## α-cristobalite SiO₂(101) with a single-silanol surface concentration of 4.9 × 10¹⁴ cm⁻², reaction O-H* + BCl3 + pyridine → O-BCl2* + pyridine·HCl (first ligand exchange), 1.63 nm² surface cell
rev-vdW-DF2//r2SCAN+rVV10 results
remark: not checked against measurements
Eco-ads (both molecules, before reaction), negative if bound: -2.14 eV
reaction energy after byproduct desorption, relative to the separated reactants: -1.08 eV
pre-desorption reaction energy E_rxn (vs. separated reactants): -2.45 eV
energy cost of releasing the product molecule from the surface into the gas phase: 1.37 eV

## Ge(110):H (1 H per top Ge), etch step (*Ge)(*GeH)Ge(OH)2 + H2O(g) + H2O(g) → (*Ge)Ge(OH)3 + *GeH2 + H2O(g) (H2O breaking the Ge-Ge chain bond, with a second H2O as the proton's relay; once the site has reacted with 1 H2O), 1.36 nm² supercell
rev-vdW-DF2//r2SCAN+rVV10 results
remark: not checked against measurements
simultaneous adsorption energy of both reactant molecules (below zero when bound): -0.96 eV
reaction energy ΔEr (free reactants → free products): 0.58 eV
reaction energy ΔE at the most favourable site found (isolated reactants to isolated products): 0.53 eV
energy change on forming the adsorbed products from the separated reactants: 0.27 eV
energy required to desorb the volatile reaction product: 0.31 eV

## β-Si₃N₄(0001) with NH₂ and NH coverages of 6.0 and 6.0 nm⁻², etch step (*N)2(*NH)Si(CH3) + HF(g) + H2O(g) → (*N)2SiF(CH3)···*NH2 + H2O(g) (HF adding across the Si-N back bond (to *NH), with H2O as the proton's relay), 1.50 nm² supercell
RPBE//r2SCAN+rVV10 results
remark: not checked against measurements; a proton is already shared or passed in the adsorbed state
simultaneous adsorption energy of both reactant molecules (below zero when bound): -0.64 eV